{"formula": "CoAl", "sg": "Pm-3m", "case": "slip along [001] on the (110) plane, under 3% tensile strain along the plane's normal, counting the work against that constant stress", "xc": "RPBE on r²SCAN geometries", "remark": "not checked against measurements", "unstable stacking fault energy (relaxed only along the normal) [mJ/m²]": 1387}
{"formula": "aqueous SiH2(OH)-GeH3 + HF2⁻ reaction (Si–Ge cleavage, SiGe cluster model)", "case": "3 further explicit waters, etchant at 1 mol/L, associative path", "xc": "r²SCAN-D4/SMD//B3LYP-D4", "remark": "this method missed its lab check", "Gibbs energy of the reactant complex relative to the separated reactants (25 °C) [kJ/mol]": 13.7, "Gibbs energy of the first transition state relative to the separated reactants (Si-F forms and 2 H transfers, 25 °C) [kJ/mol]": 44.5, "Gibbs energy of the first intermediate relative to the separated reactants (adduct, 25 °C) [kJ/mol]": 31.6, "Gibbs energy of the second transition state relative to the separated reactants (Si-Ge breaks, 25 °C) [kJ/mol]": 40.8, "Gibbs energy of the second intermediate relative to the separated reactants (with the bond broken and a new group on the center, 25 °C) [kJ/mol]": 22.2, "Gibbs energy of the third transition state relative to the separated reactants (H transfer, 25 °C) [kJ/mol]": 26.0}
{"formula": "gaseous MgH(NH2)", "case": "name: amidohydridomagnesium", "xc": "B2GP-PLYP-D3(BJ)//ωB97X-D3(BJ)", "remark": "not checked against measurements; the ion is at best metastable", "adiabatic electron affinity [eV]": 0.09, "anion vertical detachment energy [eV]": 0.62}
{"formula": "In-Ga-O in the amorphous phase (In:Ga at. ratio 1:2)", "case": "O atom (bonded to 2 In and 1 Ga; to 2 In and 2 Ga without the defect; 3.83 Å from the defect) at an O vacancy holding one H (charge +1; as H on metal; the missing O was bonded to 2 In and 1 Ga; nearest metals Ga at 1.9 Å, In at 2.2 Å, In at 2.4 Å, Ga at 3.0 Å and Ga at 3.4 Å)", "xc": "LAK on r²SCAN geometries", "remark": "such values missed their lab check; a learned potential made the glass", "quadrupole coupling C_Q of ¹⁷O [MHz]": 3.87}
{"formula": "isolated system of one neutral technetium atom and one neutral lead atom", "case": "lowest electronic state found, relative to the separate atoms", "xc": "scalar-relativistic CCSD(T)", "remark": "not checked against measurements; lacks spin-orbit coupling, which matters here", "interaction energy (2.4 Å apart) [eV]": -1.676}
{"formula": "(001)-(2×1) surface of Si with a Ge surface layer one atom thick, clean away from the reaction site", "case": "reaction C2H5* → H* + C2H4(g) (β-hydride elimination; the group's β H atom goes to a surface Ge atom that is two bonds from its site) at the two atoms of one dimer (Ge-C2H5 and Ge-H), 2.36 nm² cell", "xc": "RPBE//r²SCAN+rVV10", "remark": "not checked against measurements; a spin crossing wasn't calculated; a state with two lone dangling bonds may have a lower, spin-polarized form; its electronic state is in doubt", "overall barrier (largest rise from any state to a later one, desorption included) [eV]": 1.73}
{"formula": "the reaction 2 Co(acac)2(g) + 9 Al(N(CH3)2)3(g) → Co2Al9(s) + 4 CH3CHCH2(g) + 19 CH3NCH2(g) + 4 C2H4(g) + 8 HCN(g) + 8 CO(g) + 47/2 H2(g)", "case": "acac: acetylacetonate", "xc": "ωB97M(2) with measured sublimation enthalpies and rev-vdW-DF2's formation energy of the solid", "remark": "the same calculation in ωB97M-V missed its lab check", "reaction enthalpy at 298 K [eV]": 48.72}
{"formula": "gas-phase DEA reaction COBr2 + e⁻ → CBr2 + O⁻", "xc": "CCSD(T)//ωB97X-D3(BJ)", "remark": "not checked against measurements", "thermochemical threshold energy at 0 K [eV]": 5.78}
{"formula": "gaseous C6H5F", "case": "name: fluorobenzene", "xc": "r²SCAN-D4//ωB97X-D3(BJ)", "adiabatic ionization energy [eV]": 8.92}
{"formula": "clean TiN(100) surface", "case": "tricarbonyl(cycloheptatriene)molybdenum adsorbed on a full inhibitor layer of butanal (bound by butanal → C4H7O* + ½ H2; 5.6 per nm²), 1.78 nm² cell", "xc": "transition-state theory on optB88-vdW//r²SCAN+rVV10", "remark": "not checked against measurements; its electronic state is in doubt; with estimated vibrations", "log10 of the rate constant of molecular desorption in s⁻¹ (150 °C)": 9.2, "log10 of the rate constant of molecular desorption in s⁻¹ (250 °C)": 10.9, "log10 of the rate constant of molecular desorption in s⁻¹ (350 °C)": 12.0}
{"formula": "isolated system of one neutral manganese atom and one neutral lead atom", "case": "lowest electronic state found, head-on collision, by centre-of-mass energy", "xc": "scalar-relativistic r²SCAN", "remark": "not checked against measurements; lacks spin-orbit coupling, which matters here", "distance of closest approach (at 1 eV) [Å]": 2.017, "distance of closest approach (at 3 eV) [Å]": 1.903, "distance of closest approach (at 10 eV) [Å]": 1.694, "distance of closest approach (at 30 eV) [Å]": 1.450, "distance of closest approach (at 100 eV) [Å]": 1.158}
{"formula": "amorphous hydrogenated silicon nitride (SiN:H) with 20 atomic percent hydrogen (simulation cell Si44N62H26)", "case": "one He atom, at one cell's lowest site, centred 2.18 Å from the nearest atom of the undisturbed glass, closest contact He to H 2.25 Å, at rest", "xc": "r²SCAN+rVV10", "remark": "the glass is a bond-switching model", "Bader charge of He [e]": -0.02, "largest displacement of an atom of the glass [Å]": 0.08, "strain energy of the glass [eV]": 0.01}
{"formula": "interstitial N2 molecule in 3:1:2 amorphous In-Ga-Zn oxide (ratio In:Ga:Zn)", "case": "at a site beside a void where it rests at charge 0 as an N2 molecule, with N bonded to no metal, and N bonded to no metal, Fermi level at the conduction band minimum, against N2 gas", "xc": "HSE06 (relaxed in HSE06)", "remark": "a learned potential made the glass; not checked against measurements; without dispersion; one site in one model", "formation energy (charge 0) [eV]": 0.91}
{"formula": "Nb", "sg": "Im-3m", "case": "in shear on (123) along [11-1], other stresses relaxed", "xc": "r2SCAN", "remark": "the structure may change to another form before the highest stress", "volume change (at 17.5% shear strain) [%]": 0.7, "volume change (at 21% shear strain) [%]": 1.1, "volume change (at 24.5% shear strain) [%]": 1.5, "volume change (at 26.2% shear strain) [%]": 1.7}
{"formula": "Me-amd-covered Co(0001)", "case": "1.33 nm² cell, Me-amd: N,N'-dimethylacetamidinate", "xc": "optB88-vdW//rev-vdW-DF2", "remark": "not checked against measurements; a forced packing, past saturation", "mean formation energy per adsorbate (4.5 per nm², against CH4(g), NH3(g) and H2(g)) [eV]": 4.04}
{"formula": "gaseous GaFI", "case": "name: fluoroiodogallium", "xc": "binary-encounter-Bethe (BEB) theory on Hartree-Fock orbitals with an ωB97M-V threshold", "remark": "not checked against measurements", "total electron-impact ionization cross section at 70 eV [Å²]": 8.61, "total electron-impact ionization cross section at 100 eV [Å²]": 8.25, "total electron-impact ionization cross section at 200 eV [Å²]": 6.58, "total electron-impact ionization cross section at 500 eV [Å²]": 4.03, "total electron-impact ionization cross section at 1000 eV [Å²]": 2.52}